Computed values

At the r2SCAN+rVV10 level, BiAsO4 (space group I41/a) shows a magnetic moment of 0.00 μB/atom.
According to HSE06, hexagonal AgBa<sub>2</sub>AsSe (space group P6<sub>3</sub>/mmc) has a magnetic moment of 0.00 μB/atom.
At the HSE06 level, orthorhombic GaCuSiTe<sub>4</sub> (space group I222) shows a magnetic moment of 0.00 μB/atom.
At the r2SCAN+rVV10 level, tetragonal Ga<sub>2</sub>Tl<sub>2</sub>SiSe<sub>6</sub> (space group I4/mcm) shows a magnetic moment of 0.00 μB/atom.
At the r2SCAN+rVV10 level, orthorhombic AgAlS<sub>2</sub> (silver thioaluminate) (space group Pna2<sub>1</sub>) shows a magnetic moment of 0.00 μB/atom.
According to r2SCAN+U, Ca8Ni15SiO24(O2)7(OH) (space group Pm) (remark: the magnetic order is undecided) has a magnetic moment of 0.01 μB/atom.
According to r2SCAN, cubic Hg<sub>2</sub>AgLu (space group Fm-3m) has a magnetic moment of 0.00 μB/atom.
At the r2SCAN level, scheelite-type ZnCaF<sub>4</sub> shows a magnetic moment of 0.00 μB/atom.
At the HSE06 level, triclinic Rb<sub>4</sub>GeO<sub>5</sub> (space group P-1) shows a magnetic moment of 0.00 μB/atom.
According to r2SCAN, orthorhombic Ir<sub>18</sub>CuO<sub>40</sub> (space group Pmm2) (remark: the magnetic order is undecided) has a magnetic moment of 0.03 μB/atom.
At the r2SCAN level, monoclinic Sc<sub>2</sub>(CN<sub>2</sub>)<sub>3</sub> (scandium carbodiimide) (space group Pm) shows a magnetic moment of 0.00 μB/atom.
According to LDA, Ta3ZnSi5 (space group C2) has a magnetic moment of 0.00 μB/atom.
At the r2SCAN+rVV10 level, tetragonal Ti<sub>5</sub>Sc<sub>2</sub>Mg<sub>2</sub>O<sub>2</sub>N<sub>7</sub> (space group I4/mmm) shows a magnetic moment of 0.00 μB/atom.
According to r2SCAN, trigonal CuPdSb<sub>2</sub> (space group P-3m1) has a magnetic moment of 0.00 μB/atom.
At the r2SCAN+rVV10 level, rhombohedral ZnCd<sub>4</sub>S<sub>5</sub> (space group R3m) shows a magnetic moment of 0.00 μB/atom.
According to r2SCAN+rVV10, tetragonal AlCuSiSe<sub>4</sub> (space group I-4) has a magnetic moment of 0.00 μB/atom.